Task: estimate the r2SCAN+rVV10 result for K₃La₃Sb₄ (#220).
Answer: density ρ 4.16 g/cc, energy above the convex hull of competing phases 465 meV/atom and atomisation energy per atom 3.33 eV atom⁻¹

Q: What does r2SCAN give for LiCuSnF₆ (#146)?
A: The density ρ is 4.47 g/cc and the atomisation energy per atom is 4.00 eV atom⁻¹.

Q: What does r2SCAN give for BaPd₂Zn₂ (#139)?
A: The density ρ is 7.54 g/cc, the energy above the convex hull of competing phases is 58 meV/atom, the atomisation energy per atom is 3.16 eV atom⁻¹ and the Fermi-level density of states is 0.34 per eV per atom.

Task: estimate the r2SCAN+rVV10 result for SiAs₂ (#111).
Answer: density ρ 4.53 g/cc, atomisation energy per atom 3.62 eV atom⁻¹ and Fermi-level density of states 0.264 per eV per atom
Experiment gives SiAs2 (Pbam) a density of 4.3 g/cm³.

Q: What does r2SCAN+rVV10 give for Cs₂Ra₂SbBr₃ (#166)?
A: The density ρ is 4.84 g/cc, the energy above the convex hull of competing phases is 30 meV/atom and the atomisation energy per atom is 3.36 eV atom⁻¹.

Q: What does r2SCAN give for VFeCoGe (#216)?
A: The density ρ is 8.49 g/cc, the energy above the convex hull of competing phases is 112 meV/atom, the atomisation energy per atom is 4.67 eV atom⁻¹ and the Fermi-level density of states is 0.30 per eV per atom.

Q: What does r2SCAN give for NaTbO2 (C2/m)?
A: The density ρ is 6.46 g/cc.

Task: estimate the r2SCAN result for KOsO₂(OH)₂ (#4).
Answer: density ρ 5.93 g/cc, energy above the convex hull of competing phases 99 meV/atom and atomisation energy per atom 4.34 eV atom⁻¹

Task: estimate the PBE result for EuAu2In (Cmcm).
Answer: density ρ 11.38 g/cc, energy above the convex hull of competing phases 18 meV/atom, atomisation energy per atom 3.20 eV atom⁻¹ and Fermi-level density of states 0.73 per eV per atom

Q: What does PBE give for ZrO₂ (#51)?
A: The density ρ is 3.01 g/cc, the energy above the convex hull of competing phases is 135 meV/atom and the atomisation energy per atom is 7.43 eV atom⁻¹.
When ZrO2 (baddeleyite, P21/c) is measured, the density is 5.7 g/cm³ (specific gravity). When ZrO2 (monoclinic, P21/c) is measured, the cohesive energy is 7.63 eV per atom (atomization enthalpy at 298 K, thermochemical cycle).

Q: What does r2SCAN give for (H₃O)CoBr₃ (#161)?
A: The density ρ is 3.97 g/cc, the energy above the convex hull of competing phases is 50 meV/atom and the atomisation energy per atom is 3.02 eV atom⁻¹.

Task: estimate the r2SCAN result for Ra₂PbMoO₆ (#87).
Answer: density ρ 8.51 g/cc, energy above the convex hull of competing phases 62 meV/atom and atomisation energy per atom 5.22 eV atom⁻¹

Q: What does r2SCAN+U give for K₂CoCl₄ (#11)?
A: The density ρ is 2.29 g/cc and the energy above the convex hull of competing phases is -7 meV/atom.

Q: What does PBE give for MgC₂O₄ (#14)?
A: The density ρ is 2.47 g/cc, the energy above the convex hull of competing phases is 85 meV/atom and the atomisation energy per atom is 5.90 eV atom⁻¹.

Q: What does r2SCAN+rVV10 give for Na₂MnSe₂ (#72)?
A: The density ρ is 3.65 g/cc and the atomisation energy per atom is 3.40 eV atom⁻¹.

Q: What does r2SCAN+U give for MnHfF6 (Cmcm)?
A: The density ρ is 3.79 g/cc.
Measurements on MnHfF6 (Fm-3m) find a density of 4.25 g/cm³ (X-ray density, X-ray powder diffraction).

Task: estimate the r2SCAN result for YbMgAg (#62).
Answer: density ρ 7.09 g/cc, energy above the convex hull of competing phases -44 meV/atom, atomisation energy per atom 2.49 eV atom⁻¹ and Fermi-level density of states 0.79 per eV per atom

Task: estimate the PBE result for SrPdH₃ (#221).
Answer: density ρ 5.75 g/cc, energy above the convex hull of competing phases -112 meV/atom, atomisation energy per atom 2.94 eV atom⁻¹ and Fermi-level density of states 0.14 per eV per atom

Task: estimate the r2SCAN result for NaBiTi2O6 (I4mm).
Answer: density ρ 5.57 g/cc and atomisation energy per atom 5.60 eV atom⁻¹
Experiment gives Na0.5Bi0.5TiO3 (alloy, rhombohedral perovskite, R3c) a density of 6.01 g/cm³ (ceramic, X-ray density, powder XRD Rietveld).

Q: What does PBE give for Gd2CuMnO6 (P21/c)?
A: The density ρ is 7.67 g/cc, the energy above the convex hull of competing phases is 39 meV/atom, the atomisation energy per atom is 5.72 eV atom⁻¹ and the Fermi-level density of states is 0.10 per eV per atom.

Q: What does r2SCAN+rVV10 give for InTaS3I (Pca21)?
A: The density ρ is 5.14 g/cc, the energy above the convex hull of competing phases is 48 meV/atom, the atomisation energy per atom is 4.52 eV atom⁻¹ and the Fermi-level density of states is 0.31 per eV per atom.

Task: estimate the r2SCAN result for LiFeAlH₆ (#146).
Answer: density ρ 2.85 g/cc and atomisation energy per atom 2.84 eV atom⁻¹

Task: estimate the r2SCAN result for Mn₄Ir₇Ge₆ (#229).
Answer: density ρ 12.80 g/cc, energy above the convex hull of competing phases 43 meV/atom, atomisation energy per atom 5.42 eV atom⁻¹ and Fermi-level density of states 0.32 per eV per atom

Q: What does r2SCAN give for Ba₂Cr₂N₅ (#15)?
A: The density ρ is 5.19 g/cc, the energy above the convex hull of competing phases is -11 meV/atom, the atomisation energy per atom is 4.79 eV atom⁻¹ and the Fermi-level density of states is 0.20 per eV per atom.